Computed values

[r²SCAN on HSE06 geometries] α-Al2O3 (R-3c), Zn on Al's site next to Zn on Al's site, charge -1, spin 1/2, about C1 symmetry, nucleus: O with 3 Al at 1.83 to 1.96 Å and 1 Zn at 2.14 Å, 2.48 Å from the atom with the most spin (remark: HSE06, which gave the structure, may spread the hole too far; in a test radical the isotropic part was over 25% off the all-electron value): isotropic ¹⁷O hyperfine constant A_iso = -23.8 MHz, ¹⁷O dipolar hyperfine coupling T (A∥ = a_iso + 2T) = -20.7 MHz